Formula & System & Method & Remark & ¹⁷O quadrupolar coupling constant C_Q [MHz] & EFG asymmetry parameter η \\
\hline
non-crystalline InGaZnO4 formed by cooling at 270 kelvin per picosecond & O atom (bonded to 1 In, 1 Ga and 1 Zn at 1.84 to 2.02 Å), undefected host, quenched structure no. 7 & DFT-r2SCAN & such values missed their lab check; a learned potential made the glass & 5.03 & 0.31 \\